DFT results

With HSE06 on r2SCAN geometries, we obtain for an O atom (bonded to 2 In and 1 Ga; 3.45 Å from the defect) at an O vacancy (charge +2; the missing O was bonded to 3 In; nearest metals In at 2.3 Å, In at 2.5 Å, In at 2.7 Å, Ga at 3.3 Å and Ga at 3.9 Å) in amorphous In-Ga-Zn oxide (In:Ga:Zn = 1:2:1) (remark: such values missed their lab check; a learned potential made the glass) a ¹⁷O quadrupolar coupling constant C_Q of 5.87 MHz.
Calculations on the reaction Cl* + H* → HCl(g) (recombinative desorption) with one atom from each of two neighbouring top atoms that aren't dimerised (SiH-Cl and SiH-H) on otherwise H-covered silicon(001)-2×1, strained by +3.0% in-plane (2.51 nm² slab cell) with transition-state theory on HSE06-D3(BJ)//r2SCAN+rVV10 (remark: r2SCAN+rVV10 missed its lab check on barriers; a lower path may exist) yield a log10 of k in 1/s for the activated step at a temperature of 400 °C of -3.3, a log10 of k in 1/s for the activated step at a temperature of 600 °C of 0.4, a log10 of k in 1/s for the activated step at a temperature of 800 °C of 2.8 and a log10 of k in 1/s for the activated step at a temperature of 1000 °C of 4.4.